Simulation summary

| crystal | space group | functional | remark | energy of mixing from Nb2MoSi2 and V2MoSi2 in the P4/mbm structure [meV/atom] |
|---|---|---|---|---|
| orthorhombic NbV3Mo2Si4 | #38 | r²SCAN-L | doubtful: it includes the strain energy of another functional's geometry | 16.94 |